First-principles data

Ta2Nb2CN3 in P-3m1, (11-20) surface, 6.1 Å film / PET-OMAD-S (machine-learned potential) / surface energy 2.46 J/m²
orthorhombic La2YLuO4Te2 in No. 38 / SevenNet-l3i5 (machine-learned potential) / shear modulus (Hill average) 16.46 GPa / Young's modulus (Hill average) 45.44 GPa / highest zone-centre vibration of the computed cell 542.0 cm⁻¹ / energy of mixing from LaYO2Te and LaLuO2Te in the I4mm structure -0.240 meV/atom / Poisson's ratio (Hill average) 0.380 / longitudinal speed of sound in a polycrystal 3.520 km/s
CoCl3, neutral vacancy on the chlorine sublattice in a sheet, supercell of 32 atoms, under chlorine-rich conditions / r²SCAN+rVV10 (remark: doubtful: the cell isn't fully relaxed) / formation energy 3.01 eV
trigonal MoVC2 in No. 164, (10-10) face, thickness t = 7.4 Å / PET-OMat-S (machine-learned potential) / surface energy 2.02 J/m²